## bare TiN(100), reaction [C4H9S]* + NiCp2 → C5H5* + [C4H9S]Ni(C5H5) (NiCp2 = bis(cyclopentadienyl)nickel) at a full inhibitor layer of butanethiol (bound by BuSH → C4H9S* + ½ H2; 5.6 per nm²), less one molecule per cell,, 1.78 nm² cell, gas at 10 Pa
transition-state theory on r2SCAN+rVV10 results
remark: not checked against measurements; from a constrained structure, not a true saddle; the final products' energy is unknown; the reference layer relaxed to a lower form; with estimated vibrations
lg(r_net / s⁻¹) per site, competing pathways excluded, T = 150 °C: -45.2
lg(r_net / s⁻¹) per site, competing pathways excluded, T = 250 °C: -36.5
lg(r_net / s⁻¹) per site, competing pathways excluded, T = 350 °C: -30.6

## amorphous SiO2 with 4.1 OH per 100 Å² of surface, reaction O-H* + MoO2Cl2 → O-MoO2Cl* + HCl at a full inhibitor layer of octylphosphonic acid (bound by OctPO3H2 + OH* → PC8H18O3* + H2O; 4.1 per nm²), less one molecule per cell,, 1.45 nm² cell, gas at 10 Pa
transition-state theory on optB88-vdW//r2SCAN+rVV10 results
remark: not checked against measurements; from a constrained structure, not a true saddle; one patch of a glass that a learned potential made; the reference layer relaxed to a lower form; the slab has a lower form; the top may be a constrained point on the way into the layer; with estimated vibrations
log k (base 10, k in s⁻¹) for the surface reaction from the adsorbed state at 400 °C: 10.5
log10 of the rate constant of the reverse reaction in s⁻¹ at 400 °C: 11.4
log10 of the reaction probability at 400 °C: -3.1

## amorphous WO3 with 4.1 OH/nm² (model of the native oxide on W), reaction Ru(tmm)(CO)3 → Ru(tmm)(CO)2* + CO (Ru(tmm)(CO)3 = tricarbonyl(trimethylenemethane)ruthenium) at a full inhibitor layer of 3-hexyne (bound by hexyne + H* → C6H11*; 2.7 per nm²), less one molecule per cell,, 1.46 nm² cell
optB88-vdW//r2SCAN+rVV10 results
remark: not checked against measurements; from a constrained structure, not a true saddle; one patch of a glass that a learned potential made
ETS relative to the separated reactants: 1.05 eV
ETS − EIS, with the adsorbed state as initial state (IS): 1.95 eV
ΔETS, inhibited minus uninhibited surface, each at its best site: 0.31 eV

## AlN(0001), with NH2 on three in four of the top Al atoms and NH3 on the rest, carrying the product of Mo(cht)(CO)3 → Mo(cht)(CO)2* + CO, reaction Mo(cht)(CO)2* + H2 → Mo(cht)(CO)2(H2) (which leaves the surface), 1.00 nm² cell, gas at 10 Pa
transition-state theory on HSE06-D3(BJ)//r2SCAN+rVV10 results
remark: not checked against measurements; a higher saddle may lie on the way; an unconfirmed saddle; the polar slab has an unscreened field
Arrhenius activation energy at 250 °C, relative to the adsorbed state: 0.68 eV
log k (base 10, k in s⁻¹) for the surface reaction from the adsorbed state at 250 °C: 4.9
log10 of the reaction probability at 250 °C: -7.3

## fluorine-functionalized amorphous Al2O3 at a coverage of 7.2 F/nm², reaction F* + Hf(MeCp)2Me(OMe) → OMe* + Hf(MeCp)2MeF (Hf(MeCp)2Me(OMe) = methoxo(methyl)bis(methylcyclopentadienyl)hafnium), 2.22 nm² cell
ωB97M-V//r2SCAN+rVV10 results
remark: not checked against measurements; one patch of a glass that a learned potential made; the slab has a lower form
adsorbed-product state energy with respect to the isolated reactants: -1.50 eV
net reaction energy with reactants and products at infinite separation: -0.07 eV
E_des of the gaseous product: 1.42 eV

## bare tungsten(110), reaction C7H18NO2Si* → C3H8N* + C4H10O2Si* at a full inhibitor layer of (3-aminopropyl)triethoxysilane (bound by APTES → SiC7H18NO2* + C2H5O*; 1.3 per nm²), 1.48 nm² cell
rev-vdW-DF2//r2SCAN+rVV10 results
remark: r2SCAN+rVV10 missed its lab check on layers' densities and losses; the products may lie far above their lowest places
reaction energy with products adsorbed: 0.11 eV

## amorphous HfO2 with 6.7 OH per 100 Å² of surface, reaction Hf(NMe2)4 → HfC8H24N4(H)* (in which the surface's O-H bond parts, with what it took from the surface in brackets; Hf(NMe2)4 = tetrakis(dimethylamido)hafnium) at a full inhibitor layer of (3-aminopropyl)triethoxysilane (bound by APTES + H* → SiC7H18NO2* + C2H6O; 1.7 per nm²), less one molecule per cell,, 1.19 nm² cell, gas at 10 Pa
transition-state theory on optB88-vdW//r2SCAN+rVV10 results
remark: not checked against measurements; from a constrained structure, not a true saddle; one patch of a glass that a learned potential made; the product can fall back, so it assumes a further step that takes 1 s; the reference layer relaxed to a lower form; with estimated vibrations
lg(r_net / s⁻¹) per site, competing pathways excluded, T = 150 °C: 4.1
lg(r_net / s⁻¹) per site, competing pathways excluded, T = 250 °C: 1.7
lg(r_net / s⁻¹) per site, competing pathways excluded, T = 350 °C: -1.9

## bare Ru(0001), reaction Ru(EtCp)2 → C14H17Ru* + H* (by C-H scission; Ru(EtCp)2 = bis(ethylcyclopentadienyl)ruthenium) at a full inhibitor layer of FC6H4NH2 (bound by FC6H4NH2 → C6H5NF* + ½ H2; 2.5 per nm²), 1.57 nm² cell
optB88-vdW//r2SCAN+rVV10 results
remark: not checked against measurements
ETS relative to the separated reactants: 0.47 eV
ETS − EIS, with the adsorbed state as initial state (IS): 1.48 eV
ΔETS, inhibited minus uninhibited surface, each at its best site: 2.14 eV
adsorbed-product state energy with respect to the isolated reactants: -0.28 eV

## bare Cu(111), reaction Ru(EtCp)2 → Ru(EtCp)* + EtCp* (Ru(EtCp)2 = bis(ethylcyclopentadienyl)ruthenium) at a full inhibitor layer of 1,2-ethanedithiol (bound by ethanedithiol → C2H5S2* + ½ H2; 6.1 per nm²), 1.48 nm² cell
optB88-vdW//r2SCAN+rVV10 results
remark: not checked against measurements; a surface atom is drawn up, over an unknown barrier; from a constrained structure, not a true saddle
ETS relative to the separated reactants: 1.84 eV
ETS − EIS, with the adsorbed state as initial state (IS): 2.72 eV

## F/NH-terminated amorphous Si3N4 (4.3 F nm⁻², 4.3 NH nm⁻²), reaction Ru(dmbd)(CO)3 → Ru(dmbd)(CO)2* + CO (Ru(dmbd)(CO)3 = tricarbonyl(2,3-dimethylbutadiene)ruthenium), 1.16 nm² cell
r2SCAN+rVV10 results
remark: this method missed its lab check on barriers; a higher saddle may lie on the way; an unconfirmed saddle; its edge-sharing tetrahedra may be unusually reactive; one patch of a glass that a learned potential made; the slab has a lower form
ETS − EIS, with the adsorbed state as initial state (IS): 1.77 eV
ETS relative to the separated reactants: 0.97 eV

## amorphous Ta2O5 with 4.7 OH·nm⁻² following the surface reaction O-H* + Ru(dmpd)2 → O-Ru(dmpd)* + Hdmpd, reaction Ru(dmpd)* + H2 → RuH* + Hdmpd, 1.27 nm² cell, gas at 10 Pa
transition-state theory on HSE06-D3(BJ)//r2SCAN+rVV10 results
remark: not checked against measurements; one patch of a glass that a learned potential made; the precursor's own reaction is doubtful; the product can fall back, so it assumes a further step that takes 1 s; the reference surface relaxed to a lower form; the saddle covers only part of the step; the slab has a lower form
lg(r_net / s⁻¹) per site, competing pathways excluded, T = 150 °C: -9.1
lg(r_net / s⁻¹) per site, competing pathways excluded, T = 250 °C: -9.5
lg(r_net / s⁻¹) per site, competing pathways excluded, T = 350 °C: -9.8
lg(r_net / s⁻¹) per site, competing pathways excluded, T = 450 °C: -10.0

## disordered RuO2 on Ru(0001) with an OH density of 3.8 nm⁻² (ruthenium native-oxide model), reaction O-[C3H9Si]* + Ru(EtCp)2 → O-Ru(EtCp)* + [C3H9Si]EtCp (Ru(EtCp)2 = bis(ethylcyclopentadienyl)ruthenium) at a full inhibitor layer of (dimethylamino)trimethylsilane (bound by SiMe3(NMe2) + H* → SiC3H9* + C2H7N; 2.5 per nm²), less one molecule per cell,, 1.57 nm² cell, gas at 10 Pa
transition-state theory on r2SCAN+rVV10 results
remark: not checked against measurements; a structure isn't fully relaxed; from a constrained structure, not a true saddle; one patch of a glass that a learned potential made; other bonds change too; the final products' energy is unknown; with estimated vibrations
lg(r_net / s⁻¹) per site, competing pathways excluded, T = 150 °C: -34.9
lg(r_net / s⁻¹) per site, competing pathways excluded, T = 250 °C: -28.4
lg(r_net / s⁻¹) per site, competing pathways excluded, T = 350 °C: -24.0

## bare rhodium(111), reaction [C4H9S]* + HfCl4 → Cl* + [C4H9S]HfCl3 at a full inhibitor layer of butanethiol (bound by BuSH → C4H9S* + ½ H2; 7.0 per nm²), 0.99 nm² cell, gas at 10 Pa
transition-state theory on r2SCAN+rVV10 results
remark: not checked against measurements; an inhibitor lifts off the surface, over an unknown barrier; from a constrained structure, not a true saddle; r2SCAN+rVV10's magnetism here may be an artefact; the final products' energy is unknown; with estimated vibrations
lg(r_net / s⁻¹) per site, competing pathways excluded, T = 150 °C: -41.6
lg(r_net / s⁻¹) per site, competing pathways excluded, T = 250 °C: -33.8
lg(r_net / s⁻¹) per site, competing pathways excluded, T = 350 °C: -28.4

## bare Cu(111) versus methylated amorphous SiO2 (a model of SiOCH), with 2.8 Si-CH3 and 1.4 OH per nm², initial uptake of bis(acetylacetonato)dicarbonylruthenium with no inhibitor, precursor at 10 Pa
transition-state theory on optB88-vdW//r2SCAN+rVV10 (no better than guessing on published processes) results
remark: r2SCAN+rVV10 missed its lab check on sticking probabilities; first steps on ideal surfaces, not a film's selectivity; one patch of a glass that a learned potential made; the limits are for a further step that takes 1 s or no time; the slab may have a lower form; this approach missed its lab check on selectivity; uptake on Cu(111) may be too high
log10 uptake-rate ratio, Cu(111) over SiOCH, at 150 °C (lower bound): 6.2
log10 uptake-rate ratio, Cu(111) over SiOCH, at 250 °C (lower bound): 4.5
log10 uptake-rate ratio, Cu(111) over SiOCH, at 350 °C (lower bound): 1.7
orders of magnitude by which uptake on Cu(111) is faster than on SiOCH at 150 °C, upper limit: 8.9
orders of magnitude by which uptake on Cu(111) is faster than on SiOCH at 250 °C, upper limit: 7.9
orders of magnitude by which uptake on Cu(111) is faster than on SiOCH at 350 °C, upper limit: 7.4

## bare platinum(111), H2 adsorbed on a full inhibitor layer of acetylacetone (enol) (bound by Hacac → C5H7O2* + ½ H2; 2.4 per nm²), 1.67 nm² cell
rev-vdW-DF2//r2SCAN+rVV10 results
remark: r2SCAN+rVV10 missed its lab check on layers' densities and losses
adsorption energy for molecular (undissociated) adsorption, negative if favorable: -0.07 eV

## amorphous MoO3 with 4.1 OH per nm² (a model of molybdenum's native oxide), HfCl4 adsorbed on a full inhibitor layer of bis(dimethylamino)dimethylsilane (bound by SiMe2(NMe2)2 + H* → SiC4H12N* + C2H7N; 2.0 per nm²), 1.46 nm² cell
HSE06-D3(BJ)//r2SCAN+rVV10 results
remark: not checked against measurements; one patch of a glass that a learned potential made
adsorption energy for molecular (undissociated) adsorption, negative if favorable: -0.92 eV

## wurtzite CoO(0001) with 5.7 bridging OH per nm² (a model of native cobalt oxide), reaction [C6H6N]* + MoO2Cl2 → Cl* + [C6H6N]MoO2Cl at a full inhibitor layer of aniline (bound by aniline + OH* → C6H6N* + H2O; 3.6 per nm²), less one molecule per cell,, 1.40 nm² cell, gas at 10 Pa
transition-state theory on rev-vdW-DF2//r2SCAN+rVV10 results
remark: not checked against measurements; an unconfirmed saddle; this method nearly closes the oxide's gap; with estimated vibrations
Arrhenius activation energy at 400 °C, relative to the adsorbed state: 0.63 eV
log k (base 10, k in s⁻¹) for the surface reaction from the adsorbed state at 400 °C: 8.5
log10 of the rate constant of the reverse reaction in s⁻¹ at 400 °C: 11.1
log10 of the reaction probability at 400 °C: 0.0

## clean (010) surface of orthorhombic NiSi (Pnma, b < a and b < c), (cyclopentadienyl)tris(dimethylamido)hafnium adsorbed, 1.13 nm² cell
r2SCAN+rVV10 results
remark: not checked against measurements; the slab has a lower form
adsorption energy for molecular (undissociated) adsorption, negative if favorable: -2.32 eV

## bare W-terminated WC(0001), reaction [C6H5N]H* + Hf(NMe2)4 → [C6H5N]Hf(NMe2)3* + HNMe2 (Hf(NMe2)4 = tetrakis(dimethylamido)hafnium) at a full inhibitor layer of aniline (bound by aniline → C6H6N* + ½ H2; 3.4 per nm²), 0.88 nm² cell
r2SCAN+rVV10 results
remark: not checked against measurements; crowded by its periodic images; the layer has a lower form
ETS − EIS, with the adsorbed state as initial state (IS): 0.54 eV